DFT results

At the rev-vdW-DF2 level, Nb2Sn2Te5SSe2 (Cm) (remark: doubtful: it includes the strain energy of another functional's geometry) shows an E$_{mix}$ (ref. NbSnS$_3$Se and NbSnTe$_3$Se, both Pm) of 11.54 meV per atom. According to PET-OMat-S (machine-learned potential), NbSSeSnTe$_2$ (Pm) (remark: doubtful: it includes the strain energy of another functional's geometry) has an E$_{mix}$ (ref. NbSnS$_3$Se and NbSnTe$_3$Se, both Pm) of 13.03 meV per atom.